Calculated properties

We ran LDA on Nb5Ni2 (I4/mmm) and found that its density of states within about 0.2 eV of the Fermi level is 1.042 states/eV per atom. We ran optB88-vdW on GeClI (Pnma) (remark: doubtful) and found that its hole mass (harmonic mean over directions) is 0.842 m_e.